formula & symmetry & case & functional & electron mass by G0W0, in the lightest direction [mₑ] & electron mass by G0W0, in the heaviest direction [mₑ] & assured density-of-states mass of the electrons by G0W0 [mₑ] & complexity factor of the electrons by G0W0 & assured complexity factor of the electrons by G0W0 \\
\hline
KBC5 & Pmm2 & start: r²SCAN, carriers: electrons & G₀W₀@r2SCAN & 0.08 & 4.49 & 0.34 & 5.2 & 5.2 \\